Calculations on the band of the antisymmetric B-H stretch of BH2 bonded to two Si (one mode per cell) at the reacting site after the step BH3(g) + H* → BH2* + H2(g) (at a surface Si atom) on H-capped (001) face of silicon with 2×1 periodicity (slab model with a cell area of 2.4 nm²) with rev-vdW-DF2 (remark: the product may have lower forms) yield a harmonic frequency of 2484 cm⁻¹.